First-principles data

Q: What does PET-OMAD-S (machine-learned potential) give for ordered Mo0.5W0.5Si2 (Cmmm)?
A: The shear modulus (VRH average) is 164.4 GPa, the Hill-averaged Young's modulus is 390.8 GPa, the maximum zone-centre phonon frequency ω_max of the modelled cell is 421.3 cm-1, the ΔH_mix relative to WSi2 (I4/mmm) and MoSi2 (I4/mmm) is -3.918 meV/atom, the νH is 0.189 and the longitudinal sound velocity vl (polycrystalline) is 7.251 km/s.

Task: estimate the PBEsol+U result for Sr2ZnTeO6 (Fm-3m).
Answer: shear modulus (VRH average) 75.35 GPa, Hill-averaged Young's modulus 191.7 GPa, elastic constant C11 212.6 GPa, elastic constant C12 104.1 GPa, elastic constant C44 93.88 GPa and maximum zone-centre phonon frequency ω_max of the modelled cell 756.1 cm-1